First-principles data

formula; symmetry; case; theory; remark; energy relative to the ferromagnetic start [meV per Ni atom]
cubic Ni2 O4 Zn1; Fd-3m; no spin; PBE; doubtful: it includes the strain energy of another functional's geometry; 123.6
orthorhombic Ni3 Pd1; Pmmn; no spin; r2SCAN; doubtful: it includes the strain energy of another functional's geometry; 142.5
monoclinic Ni3 Pd2; C2/m; no spin; WC; -; 85.12
rhombohedral Ni3 Pd4; R-3m; no spin; PBE; doubtful: it includes the strain energy of another functional's geometry; 102.9
rhombohedral Ni3 O6 S1; R3; no spin; PBEsol+U; doubtful: it includes the strain energy of another functional's geometry; 2202
fcc Ni; -; spins alternating (001) planes; r2SCAN; doubtful: it includes the strain energy of another functional's geometry; 104.2
cubic Ni2 O4 Si1; Fd-3m; no spin; PBEsol; doubtful: it includes the strain energy of another functional's geometry; 705.5
wolframite NiWO4; -; no spin; SCAN; doubtful: it includes the strain energy of another functional's geometry; 1557
Ni3Au4; Cm; no spin; LDA; doubtful: it includes the strain energy of another functional's geometry; 4.22
rhombohedral Ni3 Pt1; R-3m; no spin; PBE; doubtful: it includes the strain energy of another functional's geometry; 66.11
orthorhombic Ni5 Pt1; Cmmm; no spin; PBE; -; 58.98
orthorhombic Ni6 Pd1 Pt1; Pmm2; spins alternating (100) planes; r2SCAN; doubtful: it includes the strain energy of another functional's geometry; 92.80
PdNi; Pmmn; spins alternating (010) planes; r2SCAN; doubtful: it includes the strain energy of another functional's geometry; 80.33
ZrWNi; Imma; no spin; PBEsol; doubtful: it includes the strain energy of another functional's geometry; -0.48
SrNiO2; Cmcm; no spin; PBE; -; 22.39
monoclinic Ag1 Au1 Ni2; C2/m; spins alternating (100) planes; r2SCAN+rVV10; doubtful: it includes the strain energy of another functional's geometry; 4.20
Zn2Ni3O5; R-3m; no spin; PBE+U; doubtful: it includes the strain energy of another functional's geometry; 2360
cubic Mg1 Ni2 O4; Fd-3m; no spin; PBEsol; -; 121.6
monoclinic La2 Ni1 O6 Sn1; P2_1/c; spins alternating (001) planes; PBEsol+U; doubtful: it includes the strain energy of another functional's geometry; -6.99
rhombohedral C1 Ni1 O3; R-3c; no spin; PBE; -; 760.2
rhombohedral Ni4 Pd3; R-3m; no spin; PBEsol; -; 71.11
PdNiAg2; Pmmm; no spin; PBE; -; 4.41
monoclinic ordered CsNiCl1.5I1.5; Cm; no spin; r2SCAN; doubtful: it includes the strain energy of another functional's geometry; 1120
trirutile-type NiTa2O6; -; no spin; LDA (VWN); doubtful: it includes the strain energy of another functional's geometry; 512.6
monoclinic Ni6 Pt1; C2/m; no spin; r2SCAN; doubtful: it includes the strain energy of another functional's geometry; 111.9
tetragonal As1 Ba1 Ni2 P1; P4mm; no spin; TPSS; doubtful: it includes the strain energy of another functional's geometry; 8.59
L10 NiPt; P4/mmm; spins alternating (100) planes; r2SCAN; doubtful: it includes the strain energy of another functional's geometry; 78.12
tetragonal Cl4 Na2 Ni1; I4_1/amd; no spin; r2SCAN; -; 731.6
Y3NiAlS7; P63; no spin; PBE; -; 207.1